amorphous ZrF4, reaction Zr(CH3)3* + F* + CH4(g) → Zr(CH3)4* + HF(g) at a top Zr atom (originally bonded to 6 F), 1.39 nm² cell / HSE06-D3(BJ)//r2SCAN+rVV10 (remark: not checked against measurements; one site of one small amorphous model) / reaction energy of ligand uptake 3.53 eV
ScF3(100) slab at its fivefold-coordinated site, reaction Sc(NMe2)2* + F* + Ga(NMe2)3(g) → Sc(NMe2)3* + GaF(NMe2)2(g) at a top Sc atom (originally bonded to 5 F), surface unit cell of 1.62 nm² / rev-vdW-DF2//r2SCAN+rVV10 (remark: not checked against measurements; a state may be metastable; includes a rearrangement of the surface) / reaction energy of ligand uptake 0.79 eV
GaN(0001) with three Cl for every four top Ga atoms, reaction Ga* + Cl* + CF3COOH(g) → Ga(CF3COO)* + HCl(g) at a top Ga atom (originally bonded to 3 N and 2 Cl), surface unit cell of 1.05 nm² / ωB97M-V//r2SCAN+rVV10 (remark: not checked against measurements; the polar slab has an unscreened field) / reaction energy of ligand uptake -0.76 eV
clean anatase TiO2(101), reaction Ti* + CH3COOH(g) → Ti(CH3COO)* + H* (on O) at a top Ti atom (originally bonded to 5 O), surface unit cell of 1.55 nm² / r2SCAN+rVV10 (remark: not checked against measurements) / reaction energy of ligand uptake -1.47 eV
clean bixbyite Y2O3(111), reaction YCl3* + pyridine(g) → YCl3(py)* (py = pyridine) at a top Y atom (originally bonded to 5 O), surface unit cell of 1.94 nm² / ωB97M-V//r2SCAN+rVV10 (remark: not checked against measurements; a state may be metastable) / reaction energy of ligand uptake -0.57 eV
α-AlF3(01-12) at its sixfold site, reaction Al* + NMe3(g) → Al(NMe3)* at a top Al atom (originally bonded to 6 F), 1.92 nm² cell / rev-vdW-DF2//r2SCAN+rVV10 (remark: not checked against measurements; a state may be metastable) / reaction energy of ligand uptake -1.48 eV
m-HfO2(-111) fluorinated to 18.3 F per nm², reaction Hf(CH3COO)2* + F* + CH3COOH(g) → Hf(CH3COO)3* + HF(g) at a top Hf atom (originally bonded to 6 F; already out on the surface, 6.3 Å from its lattice site), 1.31 nm² cell of a rebuilt version of the surface / ωB97M-V//r2SCAN+rVV10 (remark: not checked against measurements; includes a rearrangement of the surface; the last uptake includes an O atom's return to its site; the surface has many rebuilt forms, and lower ones may exist; the surface is metastable, as it has a lower form) / reaction energy of ligand uptake -0.38 eV
PbF2 (β polymorph), (111) surface, reaction Pb* + F* + SiH4(g) → PbH* + SiH3F(g) at a top Pb atom (originally bonded to 7 F), surface unit cell of 1.35 nm² / ωB97M-V//r2SCAN+rVV10 (remark: not checked against measurements; may include a rearrangement of the surface) / reaction energy of ligand uptake 0.57 eV
NiCl2(10-14) with one added NiCl2 unit, reaction Ni* + DME(g) → Ni(DME)* (DME = 1,2-dimethoxyethane) at the added Ni atom (originally bonded to 4 Cl), 1.44 nm² cell / rev-vdW-DF2//r2SCAN+rVV10 (remark: not checked against measurements) / reaction energy of ligand uptake -1.38 eV
(100) HfF4, reaction Hf(CH3COO)3* + F* + CH3COOH(g) → Hf(CH3COO)4* + HF(g) at a top Hf atom (originally bonded to 6 F), surface unit cell of 1.52 nm² / r2SCAN+rVV10 (remark: not checked against measurements; a state may be metastable) / reaction energy of ligand uptake 0.90 eV
a-SiO2 with 1.4 free OH/nm², reaction Si(tfac)3* + Htfac(g) → Si(tfac)4* + H* (on O) (tfac = trifluoroacetylacetonate) at a top Si atom (originally bonded to 4 O), surface unit cell of 1.45 nm² / r2SCAN+rVV10 (remark: not checked against measurements; a state may be metastable; another Si also takes a fifth neighbour, which the equation doesn't show; crowded by its periodic images; one patch of a glass that a learned potential made; the site is in a strained three-membered ring; the surface is metastable, as it has a lower form) / reaction energy of ligand uptake -0.59 eV
ZnF2(110), reaction Zn* + THF(g) → Zn(THF)* at a top Zn atom (originally bonded to 5 F), 1.65 nm² cell / rev-vdW-DF2//r2SCAN+rVV10 (remark: not checked against measurements) / reaction energy of ligand uptake -1.29 eV